## organosilicate glass (SiCOH) with one methyl group to each Si (modelled as Si22C22O33H66), reaction Si-O + CH3OH → Si-OCH3 + H-O of one molecule with one Si-O bond, at one 1.62 Å bond picked as typical, with the attacked Si bonded to 3 O and 1 C, and the leaving O to 2 Si at an angle of 132° to the bond
transition-state theory on r2SCAN+rVV10 results
remark: not checked against measurements; the glass is a bond-switching model; no tunnelling or back reaction
lg A at 25 °C (prefactor A in s⁻¹, incl. ZPVE contribution): 13.8
log10 rate coefficient (s⁻¹, molecule already at the bond, 400 °C): -2.4
reaction rate per bond at 400 °C in equilibrium with a gas reservoir at 1 bar (log10 of the value in s⁻¹): -6.3
lg A at 400 °C (prefactor A in s⁻¹, incl. ZPVE contribution): 12.8
log10 rate coefficient (s⁻¹, molecule already at the bond, 900 °C): 3.8
reaction rate per bond at 900 °C in equilibrium with a gas reservoir at 1 bar (log10 of the value in s⁻¹): -1.4